Computed values

compound	space group	method	result
Mg11Pd4Au9 intermetallic	Cmmm, orthorhombic	r2SCAN	nearest neighbours (Mg–Pd) 2.65 Å; nearest neighbours (Pd–Au) 2.72 Å; nearest neighbours (Mg–Au) 2.78 Å
lanthanum yttrium sulfide	Pnma, orthorhombic	r2SCAN	energy of formation -2.47 eV/atom